{"formula": "hexagonal Th2OsSi3", "sg": "P6/mmm, hexagonal", "xc": "r2SCAN", "volume [Å³ per atom]": 20.7}